First-principles data

compound; space group; case; method; remark; ionisation energy [eV]
InMnVF6; P312; (11-20) surface, 11.0 Å film; r2SCAN+rVV10; -; 5.28
Pt4S3Se5; Pm; sheet, 2 layers; r2SCAN+D3(BJ); doubtful; 5.35
RbKS; Pnma; (110) surface, 10.6 Å film; DFT (LDA); -; 2.85
HfSnGe2O8; Cmmm; (100) surface, 9.7 Å film; DFT-PBEsol; -; 7.77
ReSTe; P-1; ultrathin sheet, 1 layer; revTPSS; -; 5.05
CsK2Br3; Immm; (010) surface, 13.7 Å film; TASK; -; 6.10
PbO2; -; (010) film, about 15 Å thick; BEEF-vdW; -; 7.62
CaBi2O6; P-31m; (11-20) surface, 5.5 Å film; DFT-PBEsol; -; 7.22
ordered AlAs0.25Sb0.75; P3m1; (11-20) surface, 6.4 Å film; HSEsol; -; 5.54
B2NP; Pmc21; (110) surface, 5.0 Å film; DFT-HSE06; -; 5.91
SrTcO3; C2/m; (100) surface, 6.1 Å film; r2SCAN+D3(BJ)-ATM; -; 3.35
YSiTe3; P-31m; ultrathin sheet, 3 layers; v2-sregTM; -; 5.83